wurtzite AlN [P63mc], B on Al's site next to Ca on Al's site, charge +1, spin 1, about C1 symmetry, nucleus: B with 3 N at 1.45 to 1.54 Å, part of the defect, 2.82 Å from the atom with the most spin | HSE06 (remark: in a test radical the isotropic part was over 25% off the all-electron value) | smallest-magnitude ¹¹B A-tensor principal component -0.14 MHz | intermediate-magnitude principal value of A(¹¹B) 0.16 MHz | largest-magnitude principal value of the ¹¹B hyperfine tensor 1.05 MHz | core-polarization contribution to the ¹¹B isotropic hyperfine coupling constant 0.41 MHz
bare monoclinic ZrO2(-111) substrate, ordered monolayer of the amine C6H7N (R-NH2 → RNH2*, R = phenyl), grafting density 2.25 molecules/nm², 1 per simulation cell | optB88-vdW on rev-vdW-DF2 geometries (remark: not checked against measurements) | energy of reaction per attached molecule starting from the unfunctionalised substrate and the gas (negative if downhill) -1.74 eV
niobium carbide [Fm-3m], B_i defect, most favorable position, B surrounded by 3 C and 1 Nb atoms, supplied by B2H6 decomposition with H2 evolution | PBEsol on rescaled r2SCAN geometries (remark: not checked against measurements; the defect's cell may have distorted, which slightly raises its energy) | dissolution energy neglecting zero-point vibrations 3.18 eV | impurity solution energy after r2SCAN zero-point correction 2.88 eV
gas-phase Ir(CH2CHCH2)(CO)3···Zn(C2H5)2 adduct formed prior to ligand exchange to Ir(C2H5)(CO)3 and Zn(CH2CHCH2)(C2H5), singlet spin state | ωB97M-V//ωB97X-D3(BJ) (remark: not checked against measurements) | H(298 K) − ΣH(free reactants, 298 K) -19.5 kJ mol⁻¹
silver [Fm-3m], Li_Ag defect | optB86b-vdW on r2SCAN geometries (remark: not checked against measurements) | dissolution energy of Li, referenced to bulk Li -0.53 eV
cobalt at the coincidence interface joining Rh(111) to bcc Ta(110), one solute atom per 0.75 nm², with Ta strained -0.4% and -2.4% to fit a 6:5 surface-cell match at 19.5° rotation | PBEsol (remark: the same calculation in r2SCAN missed its lab check; an idealized interface, with no sites tried inside the Ta; the conductor would break within itself first) | change in ideal work of separation per segregant atom, Rice-Wang thermodynamic model, segregant on the Ta fracture surface (negative if embrittling) 0.16 eV
gaseous MgCp(CF3), name: (cyclopentadienyl)(trifluoromethyl)magnesium | binary-encounter-Bethe (BEB) theory on G0W0 levels//ωB97X-D3(BJ) (remark: not checked against measurements) | total EI cross section (10 eV) 0.160 Å² | total EI cross section (12 eV) 0.919 Å² | total EI cross section (15 eV) 2.33 Å² | total EI cross section (20 eV) 5.93 Å² | total EI cross section (30 eV) 11.9 Å² | total EI cross section (50 eV) 17.1 Å²
amorphous mixed oxide of indium, gallium and zinc in the atomic proportions 1:2:1, In atom (bonded to 6 O; 3.86 Å from the defect) at an O vacancy (charge +2; the missing O was bonded to 1 In and 2 Ga; nearest metals In at 2.4 Å, Ga at 2.4 Å, Zn at 2.7 Å, Zn at 2.8 Å and Zn at 3.0 Å) | LAK on r2SCAN geometries (remark: such values missed their lab check, which had only other elements; a learned potential made the glass) | ¹¹⁵In C_Q 144 MHz
Ni2Al3 [P-3m1], La migration by the vacancy mechanism, on Ni's site, paired with a vacancy of Ni | r2SCAN (remark: this method missed its lab check; an upper bound) | Q at fixed vacancy concentration 2.00 eV
Mo(110) slab with a p(2×1) array of O adatoms in threefold-coordinated hollows (½ monolayer), surface O atom (bonded to 3 Mo, and to W of the adsorbate; 0.2 Å above the adsorbate-free surface's top heavy atom) beside intact adsorbed WCl5, adsorption density 0.89 nm⁻² | r2SCAN on r2SCAN+rVV10 geometries (remark: partly dissociated, with a bond stretched by over 18%; at best metastable, as a reacted form is lower) | ground-state q_Bader(O) -1.19 e
calcium fluoride [Fm-3m], O_F-O_F pair, lowest-energy structure taken separately for each charge | HSE06 (remark: the supercell may bias an open shell's anisotropy; not checked against measurements) | variation in defect formation energy with Fermi level at the top of the valence band, charge state +1, isotropic volume change of -1.5% 61 meV | variation in defect formation energy with Fermi level at the top of the valence band, charge state +1, isotropic volume change of +1.5% -61 meV | formation energy shift for q = +1 at E_F = E_V under -2% in-plane biaxial strain on (001), energetically preferred orientation 117 meV | formation energy shift for q = +1 at E_F = E_V under +2% in-plane biaxial strain on (001), energetically preferred orientation -108 meV | formation enthalpy change of the defect in charge state +1 with uniaxial loading along [110] to -1% strain, preferred orientation, Fermi energy at the valence-band edge 13 meV | formation enthalpy change of the defect in charge state +1 with uniaxial loading along [110] to +1% strain, preferred orientation, Fermi energy at the valence-band edge -34 meV
adsorbate-free Cu(110) surface, ordered monolayer of the thiol C4H10S (R-SH → RS* + ½ H2, R = butyl), grafting density 4.46 molecules/nm², 2 per simulation cell | r2SCAN+rVV10 on rev-vdW-DF2 geometries (remark: not checked against measurements; without the metal adatoms that real thiolates bind; a thicker slab binds a little more weakly) | energy of reaction per attached molecule starting from the unfunctionalised substrate and the gas (negative if downhill) -2.03 eV
nickel cluster (n = 2) on a monolayer MoTe2 support, best structure from the search, no reaction with the substrate | rev-vdW-DF2 (remark: the same calculation in r2SCAN+rVV10 missed its lab check; an atom lies within the surface; rests on an intact structure that is metastable against reacting with the surface) | average adatom–adatom binding energy per atom of the cluster, isolated-adatom reference (positive = attractive) -0.37 eV | ΔE for detaching one adatom to infinite separation on the surface -0.74 eV | E_f/atom, referenced to the bulk metal 1.23 eV
Cl-passivated Ge(001)-(2×1), reaction Ge2H6(g) + Cl* → GeH3* + GeH3Cl(g) (exchange with a surface group; the two bonds swap partners) at a surface Ge atom, 2.56 nm² supercell | ωB97M-V//r2SCAN+rVV10 (remark: not checked against measurements; a higher saddle may lie on the way; the saddle covers only a later part of the step) | E_a (relative to the adsorbed state) 1.98 eV | apparent activation energy (TS relative to the separated reactants) 1.70 eV | effective energy barrier including the desorption step (largest climb from any state to any later state) 1.98 eV
amorphous In-Ga-Zn oxide (In:Ga:Zn = 3:1:1), O atom (neighbours In at 2.14 Å (which has 4 O), In at 2.14 Å (4 O), In at 2.17 Å (6 O), Zn at 2.19 Å (4 O); 1.96 Å from the defect) at an O vacancy holding one H (charge -1; as H on metal; the missing O was bonded to 3 In and 1 Zn; nearest metals In at 2.0 Å, Zn at 2.2 Å, In at 2.3 Å, In at 2.3 Å and Ga at 3.0 Å) | HSE06 ΔSCF on r2SCAN geometries (remark: not checked against measurements; a learned potential made the glass; it may ionize in a larger cell; metals trap two of the electrons, and in HSE06 such forms are almost never as stable as charge +1; includes a lasting rearrangement of the glass; without the cell's charged background, about 0.2 eV higher per unit of positive charge) | O 1s BE shift vs. mean O BE of the defect-free film -0.35 eV
HfO2 [Pca21], La on Hf's site next to interstitial H, charge +1, spin 1/2, about C1 symmetry, nucleus: Hf with 7 O at 2.02 to 2.24 Å, 2.11 Å from the atom with the most spin | DD-PBE0 on HSE06 geometries (remark: a lower, rearranged state exists; the electron may be partly the host's own; the isotropic part lacks core polarization) | Hf-177 isotropic HFCC -24.1 MHz | ¹⁷⁷Hf anisotropic hyperfine parameter b (A∥ = a + 2b) -0.91 MHz
short-circuited Mo(110)/wurtzite Al0.67Sc0.33N(0001)/Mo(110) capacitor, 8 cation planes thick, ordered alloy with zigzag chains of the rarer cation, bcc Mo strained to fit the film, abrupt single-domain model, with Ru in place of the metal of the electrode's first plane at its top interface | r2SCAN+rVV10 (remark: not checked against measurements; an electrode reconstructed; such voltages were far off in lab checks, mostly with the wrong sign) | V_bi at D = 0 (top electron barrier minus bottom) 0.24 V
intermediate in the gas-phase protonolysis reaction RuCl2(CO)3 + N2H4 → Ru(NH2NH)Cl(CO)3 + HCl, singlet spin state, no reacting bonds other than H–N (old) and Ru–N (new) | r2SCAN-D4//ωB97X-D3(BJ) (remark: not checked against measurements) | H(298 K) − ΣH(free reactants, 298 K) -111.7 kJ mol⁻¹
amorphous In-Zn-O with In:Zn = 1:2, In atom (bonded to 5 O; 2.56 Å from the defect) at an O vacancy holding one H (charge -1; as H on metal; the missing O was bonded to 1 In and 3 Zn; nearest metals Zn at 1.9 Å, Zn at 2.1 Å, In at 2.3 Å, Zn at 2.4 Å and Zn at 2.8 Å) | r2SCAN (remark: not checked against measurements; a learned potential made the glass; it may ionize in a larger cell; metals trap two of the electrons, and in HSE06 such forms are almost never as stable as charge +1; without the cell's charged background, about 0.2 eV higher per unit of positive charge; with the core hole its sign may differ) | In 1s binding energy shift without final-state effects, relative to the In average in the defect-free film 0.03 eV | In 1s binding energy shift in the initial-state approximation, relative to the same atom without the defect -0.05 eV
wurtzite AlN with Be on 4.17% of the cation sites and Sn on 4.17% of the cation sites, stress-free, one quasi-random Al44Be2Sn2N48 cell, lowest unconstrained path found for polarization reversal in 48 formula units | HSE06 on r2SCAN+rVV10 geometries (remark: not checked against measurements) | activation barrier for ferroelectric switching 87.6 meV per formula unit
(10-10)-oriented GaN whose outermost Ga atoms each carry one NH2 and whose outermost N atoms each carry one H, surface Ga atom (bonded to 3 N, and to N of the adsorbate; 1.8 Å below the adsorbate-free surface's top heavy atom) beside the adsorbed product of the step NH2* + N2H4 → NHNH2* + NH3, adsorption density 1.01 nm⁻² | r2SCAN+rVV10 (remark: the product may have lower forms) | Ga-N bond distance 1.95 Å | distance from surface Ga to the bonded N atom of the adsorbate 1.89 Å
otherwise H-covered Ge(001)-2×1, reaction SiHCl3(g) → SiCl3* + H* (dissociative adsorption; SiCl3 goes to the Sn atom and H to the Ge atom) at the two atoms of one dimer (bare Ge and bare Sn), 2.56 nm² cell | transition-state theory on r2SCAN+rVV10 (remark: this method missed its lab check on barriers) | decadic logarithm of the rate per available site in 1/s, from the gas phase over the barrier, at 1 Torr and 300 °C -2.0 | decadic logarithm of the rate per available site in 1/s, from the gas phase over the barrier, at 1 Torr and 400 °C -1.5 | decadic logarithm of the rate per available site in 1/s, from the gas phase over the barrier, at 1 Torr and 500 °C -1.1 | log10 of the rate constant in s⁻¹ from the adsorbed state at 300 °C 5.6 | log10 of the rate constant in s⁻¹ from the adsorbed state at 400 °C 6.5 | log10 of the rate constant in s⁻¹ from the adsorbed state at 500 °C 7.2
molybdenum phosphide [P-6m2], Au_i defect | r2SCAN (remark: not checked against measurements; it pushes an atom of P off its site) | dissolution energy of Au, referenced to bulk Au 7.34 eV
second intermediate in the aqueous cleavage of the Si-Si bond of SiH2(OH)-SiH3 (a cluster model of silicon) by HF2⁻ with NH4⁺, 3 further explicit waters, etchant at 1 mol/L, its parts already together, associative path; at this point: adduct | ωB97M-V/SMD//B3LYP-D4 | Si-Si Wiberg bond order (bond to the leaving group) 0.86 | IAO partial charge of the central Si 1.02 e | IAO charge on the leaving Si 0.23 e
amorphous Ga-Zn-O with Ga:Zn = 5:1, O atom (bonded to 2 Ga and 1 Zn at 1.81 to 2.02 Å), melt-quench model no. 8, without defects | r2SCAN with semicore states (remark: such values missed their lab check; a learned potential made the glass) | NQCC C_Q for ¹⁷O 5.47 MHz
ZnMgO2 [Pmc21], Ce_Mg defect, chemically ordered alloy | r2SCAN with HSE06 band edges (remark: an unsure finite-size correction; such peaks were too low in GaN; not checked against measurements) | peak photon energy emitted if hole capture by the +1 charge state is radiative 1.33 eV
Si vacancy near the Al2O3/4H-SiC(0001) interface, 3.3 Å into the 4H-SiC from interface 1, the Si face, (0001), of 4H-SiC against Al2O3, at a site bonded to 4 C, Fermi level at the VBM of 4H-SiC, against Si | HISS (remark: one site in one model; the defect moves or rebonds away from this site; not checked against measurements) | formation energy of the defect with charge q = +2 3.95 eV | formation energy of the defect with charge q = +1 5.53 eV | formation energy of the defect with charge q = 0 7.98 eV
InAlP2 (space group P-4m2) in which Ge replaces 3.12% of the In atoms (3.4×10²⁰ cm⁻³), atomically ordered alloy, neutral dopants on a regular lattice, r2SCAN cell of the dopant-free crystal, SOC off | LAK on r2SCAN geometries (remark: not checked against measurements; one dopant per cell can't show mixed charge states) | ratio of free-carrier concentration in the host bands to dopant concentration 0.00
3-atom Mo cluster on TiN(111) capped by 1 ML NH occupying the N sites of the following layer, no chemical reaction with the support | PBEsol (remark: the same calculation in r2SCAN+rVV10 missed its lab check; rests on an intact structure that is metastable against reacting with the surface; an idealized termination) | energy change on going from the flat-lying to the heaped or upright form -0.09 eV
reaction in which OH⁻, accompanied by N(CH3)4⁺, splits the Si–N bond of the silicon nitride model fragment Si(NHSiH3)(OH)2-NHSiH3 in an aqueous medium, explicit solvation by 3 extra waters, 1 molar etchant in preassociated form, associative channel | PBE0-D3(BJ)/SMD//B3LYP-D4 (remark: this method missed its lab check; ωB97M-V's Si-N barriers are far below those from measured etch rates) | Gibbs free energy barrier at 25 °C (largest rise from the reactants or any preceding minimum) 60.6 kJ mol⁻¹ | log10 of the reaction rate per bond in 1/s from the Eyring equation at 25 °C with the preassociated etchant complex at 1 M 2.2
reaction AlH3(N(CH3)3)* → AlH2(N(CH3)3)* + H* on Al/Sc-terminated Al3Sc(111) precovered with 2.5 (MeCp) per nm², supercell area of 2.03 nm² | optB88-vdW//rev-vdW-DF2 (remark: the same calculation in rev-vdW-DF2 missed its lab check on clean surfaces' barriers; the surface itself rearranges; may include a further rebuilding of the surface) | saddle-point energy with respect to the gaseous reactant -0.64 eV
Si(001)–Si4O5N2 interface, Si atom (bonded to 1 O at 1.65 Å, 2 N at 1.75 to 1.80 Å and 1 Si at 2.48 Å; 1.4 Å from the defect's centre; 3.8 Å into the amorphous Si4O5N2 from the interface) at an O vacancy (charge 0; 4.2 Å into the amorphous Si4O5N2 from the interface) in a stack | r2SCAN ΔSCF on HSE06 geometries (remark: atoms' shifts narrowly missed their lab check; one small model of the interface; the frozen core made Si's shifts 12% too large in test molecules) | Si 2p chemical shift relative to the same atom in the absence of the defect -0.43 eV